HSE06 hybrid DFT run on Cu2GeS2Te (Imm2), (100) surface, 3.9 Å film (remark: doubtful: it includes the strain energy of another functional's geometry) finished: surface energy = 0.25 J/m²
DFT (PBEsol) run on InCuNi4 (F-43m), neutral interstitial O, 24-atom simulation cell, with respect to the elemental phases (remark: not the ground state; doubtful) finished: formation energy = -0.42 eV
DFT-LDA run on HgAsP (P3m1), (11-20) slab, film 10.5 angstroms in thickness finished: density of states within about 0.2 eV of the Fermi level = 0.157 states/eV per atom
r²SCAN+D3(BJ) run on AlAu3Pd4 (I4/mmm), (100) slab, film 4.1 angstroms in thickness (remark: doubtful) finished: density of states within about 0.2 eV of the Fermi level = 0.253 states/eV per atom